Calculated properties

Within r²SCAN, crystalline InGaZnO4 (R3m) containing 7.7×10²⁰ cm⁻³ of substitutional Ce on 6.25% of the Ga positions (crystal with separate Ga and Zn layers, neutral dopants in a periodic supercell, undoped r2SCAN lattice parameters, without SOC) (remark: not checked against measurements; its carriers are neither clearly free nor bound) is found to have a Ce share of the CB edge of 4.3 % and a difference in conduction band edge energy between spin channels (minority minus majority) of 0.034 eV.